DFT results

Crystal	Space group	Case	Theory	Calculated E_g [eV]
Mn2CuPdNi2	P4/mmm	at 4 GPa	HSE06 hybrid DFT	0.00
SnSi2O6	No. 21	biaxial ε_∥ = +2.4%, (001) plane	DFT (PBEsol)	3.25